Computed values

With ωB97M-V//ωB97X-D3(BJ), we obtain for the gas-phase dissociation Se(NH2)(NHtBu)⁻ → Se(NHtBu) + NH2⁻ (remark: not checked against measurements; the ion is at best metastable) a dissociation energy (T = 0 K) of 1.34 eV.
With ωB97M-V//ωB97X-D3(BJ), we obtain for the gas-phase dissociation PtCl2(PMe3)⁺ → PtCl2 + PMe3⁺ (remark: not checked against measurements) a dissociation energy (T = 0 K) of 2.69 eV.